{"formula": "titanium vanadium chromium nitride TiVCr2N4", "sg": "Pmmm, No. 47", "case": "at a pressure of 2 GPa", "xc": "r²SCAN", "net magnetic moment μ [μB/atom]": 0.9}
{"formula": "IrLaO6Sb", "sg": "P312, No. 149", "xc": "GGA-PBEsol", "net magnetic moment μ [μB/atom]": 0.1}
{"formula": "Mn-Co-Fe-Ni compound MnCoFe2Ni2", "sg": "P2/m, No. 10", "case": "in the unit cell of MnCoPt2Ni2", "xc": "GGA-PBEsol", "net magnetic moment μ [μB/atom]": 1.9}
{"formula": "C2Cr2Hf3N3", "sg": "I4mm, No. 107", "xc": "GGA-PBEsol", "net magnetic moment μ [μB/atom]": 0.5}
{"formula": "Cr-Fe compound CrFe3", "sg": "Pm-3n, No. 223", "xc": "GGA-PBEsol", "remark": "doubtful", "net magnetic moment μ [μB/atom]": 1.3}
{"formula": "Y-Fe-Au compound Y2FeAu", "sg": "P4/mmm, No. 123", "case": "biaxially strained by +1.5% in the (001) plane", "xc": "WC", "remark": "doubtful", "net magnetic moment μ [μB/atom]": 0.3}
{"formula": "nickel tantalum bromide NiTa2Br12", "sg": "P-1, No. 2", "xc": "MS-PBEl", "net magnetic moment μ [μB/atom]": 0.1}
{"formula": "BCCo2In2Rh4", "sg": "I4/mmm, No. 139", "xc": "vdW-DF-C09", "net magnetic moment μ [μB/atom]": 0.1}
{"formula": "Li2MnCl4", "sg": "I-42m", "case": "+2.4% biaxial strain in the (001) plane", "xc": "GGA-PBEsol", "net magnetic moment μ [μB/atom]": 0.7}
{"formula": "γ′-Ni3Al", "sg": "Pm-3m", "case": "+0.8% uniaxial strain along [111]", "experiment": "unstrained Ni3Al (Pm-3m): saturation moment per atom 0.0563 μB (magnetization measurement)", "xc": "GGA-PBEsol", "net magnetic moment μ [μB/atom]": 0.2}
{"formula": "Fe-Co-Cu compound FeCo4Cu3", "sg": "Pmmm, No. 47", "case": "+3% biaxial strain in (100), no Poisson relaxation", "xc": "GGA-PBEsol", "net magnetic moment μ [μB/atom]": 1.2}
{"formula": "vanadium manganese gallium oxide VMn2GaO6", "sg": "R3, No. 146", "case": "+1.6% biaxial strain in (0001), no Poisson relaxation", "xc": "GGA-PBEsol", "net magnetic moment μ [μB/atom]": 1.0}
{"formula": "Nb-Fe-Co compound Nb10FeCo", "sg": "I4/mmm, No. 139", "xc": "vdW-DF2", "net magnetic moment μ [μB/atom]": 0.1}
{"formula": "Fe-Ag-Pt compound Fe4Ag3Pt2", "sg": "Imm2, No. 44", "case": "in the unit cell of Fe4Ni3Pt2", "xc": "GGA-PBEsol", "net magnetic moment μ [μB/atom]": 1.1}
{"formula": "chromium telluride CrTe", "sg": "I-4m2, No. 119", "experiment": "CrTe (P63/mmc): saturation moment per atom 1.25 μB (0 K)", "xc": "AM05+SOC", "remark": "not the ground state", "net magnetic moment μ [μB/atom]": 0.0}
{"formula": "Fe-Co-Mn compound FeCoMn4", "sg": "P21/m, No. 11", "xc": "HSE", "net magnetic moment μ [μB/atom]": 3.4}
{"formula": "zinc cobalt sulfide ZnCoS2", "sg": "P-4m2, No. 115", "xc": "LDA", "net magnetic moment μ [μB/atom]": 0.0}
{"formula": "BaFeLaO6Ta", "sg": "I-4, No. 82", "case": "-2.4% uniaxial deformation along [100], cell otherwise fixed", "xc": "r2SCAN-L", "net magnetic moment μ [μB/atom]": 0.4}
{"formula": "1T-Se2V", "case": "at a pressure of 0.5 GPa", "xc": "LDA+SOC", "net magnetic moment μ [μB/atom]": 0.0}
{"formula": "Sc-Fe-Ru-Ni compound Sc3Fe2Ru6Ni", "sg": "R-3m, No. 166", "xc": "GGA-PBEsol", "remark": "doubtful", "net magnetic moment μ [μB/atom]": 0.3}
{"formula": "manganese boride MnB4", "sg": "Immm, No. 71", "case": "biaxially strained by +1.2% in the (100) plane", "xc": "GGA-PBEsol", "net magnetic moment μ [μB/atom]": 0.1}
{"formula": "C2CrN2Nb3", "sg": "P3m1, No. 156", "case": "↑↓↑↓ spin stacking of (10-10) planes", "xc": "v2-sregTM", "net magnetic moment μ [μB/atom]": 0.0}
{"formula": "FeSn", "sg": "P6/mmm", "xc": "MS2", "net magnetic moment μ [μB/atom]": 1.0}
{"formula": "Fe-Rh-Pd-Ni compound Fe3Rh2PdNi6", "sg": "Pmm2, No. 25", "xc": "HSE", "net magnetic moment μ [μB/atom]": 1.4}